Calculated properties

Ag3AuSn4Sb4 [Pc] was studied in DFT (PBEsol) (remark: doubtful), where its density of states within about 0.4 eV of the Fermi energy equals 0.390 states/eV per atom. A neutral silicon-on-iridium antisite (Si_Ir) in IrNiGe2Si2 [No. 166] (24-atom supercell) was studied in DFT-LDA, where its density of states within about 0.4 eV of the Fermi energy equals 0.338 states/eV per atom. Gold on the copper site (Au_Cu) (5-fold site) in Sr2MgCu3As4 [No. 21] (1 out of 9) was studied in DFT (PBEsol), where its density of states within about 0.4 eV of the Fermi energy equals 0.153 states/eV per atom. Cd substituting for Ca in Ca6Ag16N [Im-3m] (1 in 12) was studied in HSE06 hybrid DFT, where its density of states within about 0.4 eV of the Fermi energy equals 0.304 states/eV per atom. Gold on the vanadium site (Au_V) in tetragonal spinel ZnV2O4 (1 out of 8) was studied in r2SCAN meta-GGA (remark: not the ground state), where its density of states within about 0.4 eV of the Fermi energy equals 0.253 states/eV per atom, its near-EF spin polarization equals 99.56 %, its net spin magnetic moment per cell equals 12 Bohr magnetons and its maximum site-projected spin moment equals 1.604 Bohr magnetons. P substituting for S (next to 3 Ta) in Ta2Sn3S2Se8 [P3m1] (1 in 6) was studied in HSE03, where its density of states within about 0.4 eV of the Fermi energy equals 0.266 states/eV per atom. Within mBEEF, a neutral missing nickel atom (v_Ni) (11-fold site) in Ni5As2 [No. 15] (28-atom supercell) is found to have a density of states within about 0.4 eV of the Fermi energy of 0.623 states/eV per atom. Within HSE06 hybrid DFT, Mo3VSe8 [Pmm2] (remark: doubtful: the cells may be in different spin or electronic states, so their differences needn't come from the stated change) is found to have a density of states within about 0.4 eV of the Fermi energy of 0.236 states/eV per atom.